DFT results

[r²SCAN with independent particles and HSE06's gap, at 589 nm] cubic zirconium oxysulfide: birefringence at 589 nm (if below the direct band gap) = 0.000, refractive index at 589 nm (for photon energies below the direct gap) = 2.68
[r²SCAN+rVV10 with independent particles and HSE06's gap, at 589 nm] TaCaKS4 [No. 62]: birefringence at 589 nm (if below the direct band gap) = 0.131, refractive index at 589 nm (for photon energies below the direct gap) = 2.15
[r²SCAN+rVV10 with independent particles and HSE06's gap, at 589 nm] ScOCl (scandium oxychloride) [No. 59]: birefringence at 589 nm (if below the direct band gap) = 0.109, refractive index at 589 nm (for photon energies below the direct gap) = 1.88
[r²SCAN with independent particles and HSE06's gap, at 589 nm] rock-salt BaO [Fm-3m]: birefringence at 589 nm (if below the direct band gap) = 0.000, refractive index at 589 nm (for photon energies below the direct gap) = 1.97
[r²SCAN with independent particles and HSE06's gap, at 589 nm] Cs3P11 [R32]: birefringence at 589 nm (if below the direct band gap) = 0.204, refractive index at 589 nm (for photon energies below the direct gap) = 2.46
[r²SCAN with independent particles and HSE06's gap, at 589 nm] TiZrSr2O6 [No. 123]: birefringence at 589 nm (if below the direct band gap) = 0.013, refractive index at 589 nm (for photon energies below the direct gap) = 2.14
[r²SCAN with independent particles and HSE06's gap, at 589 nm] WZnCa2N4 [No. 82]: birefringence at 589 nm (if below the direct band gap) = 0.001, refractive index at 589 nm (for photon energies below the direct gap) = 2.43
[r²SCAN with independent particles and HSE06's gap, at 589 nm] TaK3Se4 [No. 217]: birefringence at 589 nm (if below the direct band gap) = 0.000, refractive index at 589 nm (for photon energies below the direct gap) = 2.28